DFT results

CsRbInBr$_{5}$ in Pmmm
functional: GGA-PBEsol
remark: doubtful: the cell and its end members may not have kept one structure
ΔH$_{mix}$ relative to Cs$_{2}$InBr$_{5}$ (P4/mmm) and Rb$_{2}$InBr$_{5}$ (P4/mmm): 0.056 meV/atom